Calculated properties

| crystal | symmetry | system | method | remark | result | experiment |
|---|---|---|---|---|---|---|
| Mg₃Zn₂CdTe₆ | P31m | - | DFT-PBEsol | - | K0 41 GPa | - |
| MgAl₂ | - | (112̄0)-oriented film, approx. thickness: 7 Å, orientation: {110} (parent cubic basis), substitution: Sn for outermost Al | PW91 | - | calculated band gap Eg 0.0 eV | - |
| B4 magnesium sulfide (101̄0) surface | - | 10.5 Å thick film | DFT-r2SCAN | - | E_vac − E_VBM 6.6 eV | - |
| magnesium oxide | - | - | DFT-PBEsol | - | calculated band gap Eg 4.4 eV | band gap = 7.8 eV (direct) |
| ZrBeSi | P6₃/mmc | - | PET-OMat-S (machine-learned potential) | - | formation enthalpy -0.8 eV per atom | - |
| willemite-II Si3N4 | I-43d | neutral N vacancy, 28-atom cell, Si-rich | DFT-PBE | doubtful: it includes the strain energy of another functional's geometry | E_form 3.5 eV | - |
| Al₅Sb₂P₂As | C2 | - | DFT-PBE | - | volume 25 Å³/atom | - |
| 2H-tungsten ditelluride | - | neutral interstitial Li atom, 24-atom supercell, elemental reference states | DFT-r2SCAN | doubtful: it includes the strain energy of another functional's geometry | E_form 0.2 eV | - |
| chalcopyrite zinc tin phosphide | - | Au substitutional on Zn, site fraction 1/8 | PET-OMat-S (machine-learned potential) | - | energy of substitution 1.1 eV | - |
| lithium thiogallate (112̄0) surface | P3m1 | 15.2 Å thick film | DFT-PBEsol | - | conduction band minimum below the vacuum level 4.4 eV | - |
| MgGa3 | P63/mmc | neutral Mg-on-Ga antisite, 24-atom cell | DFT-r2SCAN | doubtful | electronic density of states near the Fermi level (within about 0.4 eV) 0.392 states/eV per atom | - |
| orthorhombic antimony selenide | - | ultrathin sheet, 1 layer thick | optB88-vdW | - | conduction-band effective mass 0.15 mₑ | - |